Calculated properties

crystal & symmetry & system & method & remark & result \\
\hline
SrLiSn & P-6m2, no. 187 & - & r2SCAN & - & average volume per atom 28.5 A^3/atom \\
Ge$_{14}$Sb$_{2}$Se$_{19}$ & P1, no. 1 & close pair & rVV10 & doubtful: the cells may differ in a second way, such as a distortion that only some of them made, so their differences needn't come from the stated change & energy of the pair relative to the two isolated defects -1.009 eV \\
SnGe3O8 & P2/m & Zr substituting for Sn, 1 in 4 & r2SCAN & - & calculated max. energy gap near E$_{F}$ 2.282 eV; calculated E$_{LUMO}$ − E$_{HOMO}$ 2.282 eV \\
NbMoSe$_{2}$Te$_{2}$ & Cm, no. 8 & - & r2SCAN+D3(BJ) & - & mean density of states in a window of roughly ±0.2 eV centred on E$_{F}$ 0.623 states/eV per atom \\
TaSn & P2$_{1}$3, no. 198 & - & r2SCAN & - & average volume per atom 19.9 A^3/atom \\
Mg3Pb4Se7 & C2/m & neutral Mg vacancy (site 1 of 2), 42-atom cell, from the pure elements & PBEsol & - & energy of formation 3.01 eV \\
tantalum monophosphide & I4$_{1}$md, no. 109 & As$_{P}$, 1 in 18 & r2SCAN+rVV10 & doubtful: it includes the strain energy of another functional's geometry & substitution energy E$_{sub}$ 0.86 eV \\
Mg$_{2}$YCu$_{2}$Ge$_{2}$ & R-3m, no. 166 & In$_{Ge}$, 1 in 8 & r2SCAN & - & substitution energy E$_{sub}$ 0.86 eV \\
Ta$_{3}$NbP$_{4}$ & Pmm2, no. 25 & neutral V$_{P}$ (site 2 of 4), 32-atom cell & HSE06 & - & mean density of states in a window of roughly ±0.4 eV centred on E$_{F}$ 0.216 states/eV per atom \\
Hf$_{2}$TaNi(110) surface & P4/mmm, no. 123 & 13.2 Å film & vdW-DF3-opt1 & - & mean density of states in a window of roughly ±0.2 eV centred on E$_{F}$ 0.956 states/eV per atom \\
Sn$_{3}$GeRuP$_{4}$ & P1, no. 1 & - & PBEsol & - & average volume per atom 20.7 A^3/atom \\
Fe$_{3}$PtNi$_{2}$(110) surface & P4/mmm, no. 123 & 7.3 Å film & LDA & - & WF 4.69 eV \\
BiInRb$_2$I$_6$ & R3, #146 & - & AM05 & - & hole eff. mass (directional harmonic avg.) 0.113 m_0 \\
Li$_{2}$UN$_{2}$ & P-3m1, no. 164 & - & LDA & - & net magnetic moment μ 0.24 μ_B/atom \\
Ti$_{3}$Ir$_{2}$Pt & - & film with its surfaces parallel to the (101) planes, about 11 Å thick ({301} on the underlying tetragonal axes), with Ni for the outermost Ir & HSE06 & - & mean density of states in a window of roughly ±0.2 eV centred on E$_{F}$ 0.567 states/eV per atom \\
NaAgO & Cmme, no. 67 & neutral Ag$_{i}$, 24-atom cell, from the pure elements & vdW-DF3-opt2 & - & energy of formation 2.81 eV \\